## Cu₂ScAlO₄ [C2/m, monoclinic]
SevenNet-0+D3(BJ) (machine-learned potential) results
bulk modulus K: 143 GPa

## Ti2NbVSi4 [Pmmm]
DFT (PBEsol) results
density of states within about 0.2 eV of the Fermi energy: 0.579 states/eV per atom

## ZrSSe [P3m1]
TPSS results
theoretical bandgap energy: 0.47 eV
measured: ZrSSe (P-3m1): band gap 1.46 eV (single crystal, n-type, approximate)

## Ti₃NbSi₂Ge₂ [Pmmm, orthorhombic], 16 GPa
r²SCAN+rVV10 results
volume: 14.1 Å^3/atom

## LiSbS2 [R-3m]
DFT (PBEsol) results
volume: 19.7 Å^3/atom

## Pt2MnO4 [Fd-3m]
PBE+U results
lattice constant a: 9.021 Å

## bcc Cs
r2SCAN meta-GGA results
density of states within about 0.2 eV of the Fermi energy: 1.168 states/eV per atom
Fermi-surface average of v_F: 6.184 10⁵ m/s
Voigt–Reuss–Hill shear modulus: 0.66 GPa
modulus of elasticity (Hill average): 1.77 GPa
C11: 2.17 GPa
C12: 1.65 GPa
measured: shear modulus 0.65 GPa (bcc, 298 K), Young's modulus 1.69 GPa (bcc), C11 2.47 GPa (bcc, single crystal, 78 K), C12 2.06 GPa (cubic, single crystal, 78 K)

## FeCo2PtNi4 [P-4m2]
RPBE results
density of states within about 0.2 eV of the Fermi energy: 1.106 states/eV per atom
spin polarisation near the Fermi level: -69.96 %
highest spin moment of any atom: 2.820 Bohr magnetons

## Ba₂OBr₂ [Cmmm, orthorhombic]
DFT (PBE) results
formation enthalpy: -2.31 eV/atom

## InNa₃S₂ [Pmmm, orthorhombic]
DFT-LDA results
lowest ω_opt(Γ) (< 0 if imaginary): -141.1 cm-1

## IrMo2Al [P4/mmm]
DFT (PBEsol) results
volume: 14.7 Å^3/atom

## WSeTe [Cm, monoclinic], under biaxial strain of -0.8% in the (001) plane
rVV10 results
directionally averaged hole effective mass (harmonic mean): 1.196 m_0
elastic strain energy: 1.038 meV/atom
mean in-plane stress σ_∥ (positive = tensile): -0.887 GPa

## Li₂MnV₃O₈ [R3m, rhombohedral], 4 GPa
DFT (PBE) results
highest spin moment of any atom: 4.094 Bohr magnetons

## γ-Ge3N4 [Fd-3m]
PW91 results
volume: 10.4 Å^3/atom

## ordered PdSi₀.₅Ge₀.₅ [P2₁, monoclinic]
DFT (PBEsol) results
remark: doubtful: it relaxed to a cell whose proportions differ from the given one's by over 8%
density of states within about 0.2 eV of the Fermi energy: 0.299 states/eV per atom

## Al7P3As2Sb2 [R3m]
r2SCAN meta-GGA results
directionally averaged hole effective mass (harmonic mean): 0.283 m_0

## ZrSiC₂ [P3m1, trigonal]
PET-OMat-S (machine-learned potential) results
Voigt–Reuss–Hill shear modulus: 45.67 GPa
modulus of elasticity (Hill average): 124.7 GPa
C11: 259.2 GPa
C12: 94.68 GPa
C13: 85.72 GPa
C33: 337.2 GPa

## 1T-TiTe2 [P-3m1], -2.4% biaxial strain in the (0001) plane
r²SCAN+D3(BJ) results
remark: without LO-TO splitting
maximum zone-center phonon frequency (no LO-TO splitting): 282 cm-1

## AcI₃ [P6₃/m, hexagonal]
r2SCAN meta-GGA results
lowest ω_opt(Γ) (< 0 if imaginary): 49.60 cm-1
average ε_∞: 4.455
static refractive index n(0) averaged over directions: 2.111
birefringence Δn (n_e − n_o): 0.084

## NiCl2 [R-3m], on the lattice of NiBr2
DFT-LDA results
lowest ω_opt(Γ) (< 0 if imaginary): 169.7 cm-1

## TiSn3Se8 [P-3m1], +2% uniaxial strain along [1-100], other dimensions held
PBE+D3(BJ) results
elastic strain energy: 3.066 meV/atom
uniaxial stress (+ tensile, − compressive): 2.044 GPa

## ordered Hf₀.₅Zr₀.₅N [P4/mmm, tetragonal], uniaxial [100] strain of +2%
SevenNet-0 (machine-learned potential) results
lowest ω_opt(Γ) (< 0 if imaginary): 40.21 cm-1

## Ta3NbO10 [Amm2], -2.4% biaxial strain in the (001) plane
PET-OMAD-S+D3(BJ) (machine-learned potential) results
elastic strain energy: 9.983 meV/atom
mean in-plane stress σ_∥ (positive = tensile): -4.001 GPa

## Hf₃Nb₃C₄ [P3m1, trigonal]
MACE-MPA-0 (machine-learned potential) results
formation enthalpy: -0.59 eV/atom